Formula	Space group	Theory	Bulk modulus [GPa]
Ni2GaAs	No. 14	r²SCAN	140
Hf3Zr2Si4	No. 92	r²SCAN	149